[r2SCAN+rVV10] Mo adatom at a close-packed step edge on Mo(110) (remark: the slab's magnetism may be an artefact): first-neighbor distance to Mo at the foot of the step = 2.39 Å, Bader charge at the foot of the step = -0.14 e, Hirshfeld local magnetic moment magnitude at the bottom of the step = 0.00 Bohr magnetons
[PBE0-D3(BJ)//ωB97X-D3(BJ)] Cl⁻ production by DEA to gas-phase ReO2Cl3 with ReO2Cl2 as the neutral fragment (remark: not checked against measurements): thermochemical threshold Eth(0 K) = -1.55 eV
[ωB97M-V//ωB97X-D3(BJ)] gaseous GaH2(CO), name: carbonyldihydridogallium (remark: not checked against measurements): adiabatic electron affinity Eea = 1.14 eV
[ωB97M-V//ωB97X-D3(BJ)] gaseous SnMe3(dmae), name: (2-dimethylaminoethoxo)trimethyltin: N 2p character of the orbital vacated on vertical ionization = 45 %, C 2p character of the orbital vacated on vertical ionization = 21 %, H 1s character of the orbital vacated on vertical ionization = 16 %, O 2p character of the orbital vacated on vertical ionization = 10 %, RMS radius of the orbital vacated by vertical ionization = 2.3 Å
[transition-state theory on ωB97M-V//r2SCAN+rVV10] amorphous HfO2 with 6.7 OH per 100 Å² of surface, reaction OH* + EtSH → SEt* + H2O (EtSH = ethanethiol), surface cell area 1.19 nm², p = 10 Pa (remark: not checked against measurements; one patch of a glass that a learned potential made): Arrhenius activation energy for desorption of the gaseous product at 250 °C = 0.88 eV, log10 of the desorption rate constant of the gaseous product in s⁻¹ at 250 °C = 7.8
[ωB97M-V//ωB97X-D3(BJ)] gas-phase ion-pair formation e⁻ + LaH(NHMe)2 → La(NHMe)2⁺ (rearranged) + H⁻ + e⁻ (remark: not checked against measurements): thermochemical threshold Eth(0 K) = 6.82 eV
[r2SCAN] amorphous In-Zn oxide (In:Zn = 1:3), O atom (neighbours Zn at 1.97 Å (which has 4 O), Zn at 2.03 Å (4 O), Zn at 2.15 Å (4 O), In at 2.19 Å (4 O); 3.52 Å from the defect) at an O vacancy (charge +1; the missing O was bonded to 2 In and 1 Zn; nearest metals Zn at 1.8 Å, In at 2.2 Å, In at 2.3 Å, Zn at 3.2 Å and Zn at 3.3 Å) (remark: a learned potential made the glass; it may ionize in a larger cell; this form is never the stable one in HSE06): s-orbital spin population in the atom's PAW sphere = 0.005 electrons, spin-up minus spin-down p occupancy of the atom's PAW sphere = 0.054 electrons
[B3LYP-D4/C-PCM] second transition state in the aqueous cleavage of the Si-C bond of SiF3-CH2SiH3 (a cluster model of SiC or SiCO) by acid hydrolysis with H3O⁺, 3 further explicit waters, etchant at 1 mol/L, associative path; at this point: Si-O forms, Si-C breaks and 3 H transfers: Si–C_LG distance (LG: leaving group) = 2.000 Å, magnitude of the imaginary vibrational frequency = 271 cm^-1